Compound & Space group & Theory & Remark & Energy relative to the P6222 structure [meV/atom] \\
\hline
anatase-type SnO$_2$ & I4$_1$/amd & DFT-PBE & - & -406.4 \\
alpha-cristobalite GeO$_2$ & P4$_1$2$_1$2 & PBE+D3 & - & -82.66 \\
stishovite (SiO$_2$) & P4$_2$/mnm & DFT (LDA) & doubtful: it includes the strain energy of another functional's geometry & -5.67 \\
C40 TaSi$_2$ & P6$_4$22 & DFT-PBEsol & - & 0.00 \\